First-principles data

[SOGGA] ferroelectric lithium niobate (space group R3c, no. 161), point defect Ge(Nb), 1 in 8: net spin magnetic moment per cell = 0.999 Bohr magnetons, max. atomic spin moment ms = 0.202 Bohr magnetons
[GGA-PBEsol] orthorhombic perovskite zinc metagermanate, point defect Bi(Ge), 1 in 8 (remark: doubtful: the k-mesh, or the interpolation on it, may be too coarse): net spin magnetic moment per cell = 0.926 Bohr magnetons
[r²SCAN] orthorhombic Si11C (space group Pmm2, no. 25), point defect V(Si)^{0} (site 7 of 7), 48-atom cell (remark: doubtful: the moment doesn't fit the electron count, so bands are partly filled on this k-mesh): net spin magnetic moment per cell = 1.778 Bohr magnetons, max. atomic spin moment ms = 0.368 Bohr magnetons
[LDA] rhombohedral MnCr2GeS6 (space group R3, no. 146), point defect H(i)^{0}, 30-atom cell (remark: doubtful: the moment doesn't fit the electron count, so bands are partly filled on this k-mesh): net spin magnetic moment per cell = 28.75 Bohr magnetons, max. atomic spin moment ms = 3.875 Bohr magnetons
[GGA-PBEsol] SrCuCrS3 (space group P21/m), F substituting for S (next to 3 Cr), 16.7% F: net spin magnetic moment per cell = 6.999 Bohr magnetons, max. atomic spin moment ms = 3.071 Bohr magnetons
[EV93] rhombohedral VIn2AlO6 (space group R3, no. 146), point defect Co(V), 1 in 4 (remark: doubtful): net spin magnetic moment per cell = 2 Bohr magnetons, max. atomic spin moment ms = 2.593 Bohr magnetons
[r²SCAN] dittmarite-type KH2CoPO5, point defect As(P), 1 in 4: net spin magnetic moment per cell = 12 Bohr magnetons, max. atomic spin moment ms = 2.652 Bohr magnetons
[r2SCAN+rVV10] monoclinic titanium trisulfide (space group P2_1/m, no. 11), point defect Pb(S) (site 3 of 3), 1 in 24: net spin magnetic moment per cell = 1.99 Bohr magnetons, max. atomic spin moment ms = 0.418 Bohr magnetons
[r²SCAN] monoclinic RbCrCl3 (space group C2/c, no. 15), point defect Sb(Cr) (site 2 of 2), 1 in 8 (remark: not the ground state): net spin magnetic moment per cell = 29 Bohr magnetons, max. atomic spin moment ms = 3.578 Bohr magnetons
[BEEF-vdW] trigonal WMo2VTe8 (space group P3m1, no. 156), point defect Vac(Mo)^{0} (site 1 of 2), 36-atom cell (remark: doubtful): net spin magnetic moment per cell = 3.082 Bohr magnetons
[GGA-PBEsol] tetragonal K2NaSbO4 (space group I-4, no. 82), point defect V(K)^{0} (site 2 of 2), 32-atom cell: net spin magnetic moment per cell = 1 Bohr magnetons, max. atomic spin moment ms = 0.075 Bohr magnetons
[MS-B86bl] Ca2LaTaO6 (space group R-3), Mo substituting for Ta, 1 in 7: net spin magnetic moment per cell = 0.999 Bohr magnetons, max. atomic spin moment ms = 0.747 Bohr magnetons
[TASK] tetragonal iron trigallide (space group P4_2/mnm, no. 136), point defect Bi(Fe), 1 in 8 (remark: doubtful: the moment doesn't fit the electron count, so bands are partly filled on this k-mesh): net spin magnetic moment per cell = 8.15 Bohr magnetons, max. atomic spin moment ms = 2.156 Bohr magnetons
[GGA-PBEsol] ZnSnF6 (space group R-3), In substituting for Sn, 1 in 4 (remark: doubtful): net spin magnetic moment per cell = 0.407 Bohr magnetons, max. atomic spin moment ms = 0.046 Bohr magnetons
[HSE] La2VIr4Si3 (space group P-4m2), neutral Ir interstitial, 30-atom cell (remark: doubtful): net spin magnetic moment per cell = 4.153 Bohr magnetons
[r2SCAN+D3(BJ)] tetragonal calcium tungstate (space group I4_1/a, no. 88), point defect Au(W), 1 in 8: net spin magnetic moment per cell = 3 Bohr magnetons, max. atomic spin moment ms = 0.627 Bohr magnetons